compound, case, functional, remark, Rice-Wang change in the work of separation per solute atom (negative if embrittling) (solute at its most stable site on either fracture surface) [eV], change in the work of separation per area (solute at its most stable site on either fracture surface) [J/m²]
Cl impurity in the (111) Σ7 twist grain boundary of FCC Cu, one solute atom per 1.16 nm², r2SCAN, only its sign was checked against measurements, -3.21, -0.44